DFT results

film of AgInS2(110) on AlInP2(100) [zincblende (110)], coincidence cell 3
functional: r²SCAN+rVV10 with dielectric-dependent hybrid r²SCAN band edges
remark: this method missed its lab check
valence offset (film less substrate): -0.37 eV
conduction offset (film less substrate): -0.98 eV

In0.0625Al0.8125Ga0.125As–MgS heterointerface on Ge(110)
functional: HSE06 + SOC
hole barrier from the first layer into the second: 2.421 eV
calculated first layer's gap: 1.895 eV
calculated second layer's gap: 4.534 eV

P63/mmc LaSeF(0001) on Cmcm DyCl3(010)
functional: r²SCAN+rVV10
work of separation: 0.15 J/m²
shortest distance across: 2.95 Å
interface dipole: 0.20 eV

Ir(111) covered by PtTe2(0001)
functional: r²SCAN+rVV10
work of separation: 2.04 J/m²
shortest distance across: 2.57 Å
contact potential: -1.14 eV